Computed values

Task: estimate the r²SCAN+rVV10 result for trigonal Li1 Te6 Zr3 [#164].
Answer: Drude plasma frequency for E ∥ a 3.04 eV, b-axis plasma frequency 3.04 eV, plasma frequency ω_p along c 0.71 eV and highest Drude plasma frequency along any direction 3.04 eV

Q: What does r²SCAN+rVV10 give for monoclinic Bi2 Pd2 Sr1 [#11]?
A: The Drude plasma frequency for E ∥ a is 4.38 eV, the b-axis plasma frequency is 4.40 eV, the plasma frequency ω_p along c is 2.86 eV and the highest Drude plasma frequency along any direction is 4.40 eV.

Task: estimate the r²SCAN+rVV10 result for ScMnGe [P-62m].
Answer: Drude plasma frequency for E ∥ a 0.73 eV, b-axis plasma frequency 0.73 eV, plasma frequency ω_p along c 2.05 eV, highest Drude plasma frequency along any direction 2.05 eV and difference in squared plasma frequency (majority spin minus minority spin) 0 eV²

Q: What does r²SCAN+rVV10 give for monoclinic Cs2 Sb3 Te6 [#12]?
A: The Drude plasma frequency for E ∥ a is 2.28 eV, the b-axis plasma frequency is 2.27 eV, the plasma frequency ω_p along c is 0.72 eV and the highest Drude plasma frequency along any direction is 2.28 eV.